We ran r2SCAN on InCaSrN (Cmcm) and found that its Im ε_inter at ħω = 0.5 eV is 62, its Im ε_inter at ħω = 0.75 eV is 11, its Im ε_inter at ħω = 1 eV is 6.2, its Im ε_inter at ħω = 1.25 eV is 5.1, its Im ε_inter at ħω = 1.5 eV is 4.8 and its Im ε_inter at ħω = 2 eV is 10. When AgCs3Te2O8 (P-3m1) is calculated with r2SCAN shifted to the HSE06 gap, the long-wavelength refractive index is 1.80, the ε∞ is 3.22, the real refractive index (589 nm) is 1.84, the optical anisotropy Δn in the long-wavelength limit is 0.022, the Δn(589 nm) is 0.021 and the Abbe number Vd is 23.